PBEsol run on Ag₂TaNbO₆ (R3), (0001) plane strained biaxially by -3% finished: relative change in the (0001) interplanar spacing = 3.476 %
LDA run on Li₂TaSbO₆ (R3), (0001) plane strained biaxially by -1% finished: relative change in the (0001) interplanar spacing = 0.699 %
r2SCAN run on GaBPAs (P3m1), (0001) plane strained biaxially by -2.4% finished: relative change in the (0001) interplanar spacing = 0.710 %
PBEsol run on Zn2SSe (P3m1), +1% biaxial strain in the (0001) plane finished: relative change in the (0001) interplanar spacing = -0.611 %
PBE run on HfZr₂N₃ (P3̄m1), (0001) plane strained biaxially by -1% finished: relative change in the (0001) interplanar spacing = 0.910 %
PBEsol run on AuCuSn₂ (P3̄m1), (0001) plane strained biaxially by +2% finished: relative change in the (0001) interplanar spacing = -1.202 %
PBE run on AlN, (0001) plane strained biaxially by -0.5% finished: relative change in the (0001) interplanar spacing = 0.271 %
PBE run on VAl₃O₆ (R3), (0001) plane strained biaxially by -2% finished: relative change in the (0001) interplanar spacing = 1.316 %
PBE run on AgCuCl₂ (P3m1), (0001) plane strained biaxially by +1.2% finished: relative change in the (0001) interplanar spacing = -1.187 %
r2SCAN run on NiAs-type NbS, (0001) plane strained biaxially by +2% finished: relative change in the (0001) interplanar spacing = -1.479 %
PBEsol run on ordered Zr₀.₅Ti₀.₅N (R3̄m), (0001) plane strained biaxially by +1.6% finished: relative change in the (0001) interplanar spacing = -1.291 %
PBE run on Ca₂LaFeO₆ (R3̄), (0001) plane strained biaxially by -1.2% finished: relative change in the (0001) interplanar spacing = 0.833 %
LDA run on InGaAsSb (R3m), (0001) plane strained biaxially by -1.5% finished: relative change in the (0001) interplanar spacing = 0.972 %
PBEsol run on α-Ti₃AlC₂, (0001) plane strained biaxially by +1% finished: relative change in the (0001) interplanar spacing = -0.471 %
PBE run on Sc₂GaN₃ (P3̄m1), (0001) plane strained biaxially by -0.75% finished: relative change in the (0001) interplanar spacing = 0.331 %
PBE+D3(BJ) run on VS₂ (P3̄m1), (0001) plane strained biaxially by +1.2% finished: relative change in the (0001) interplanar spacing = -0.677 %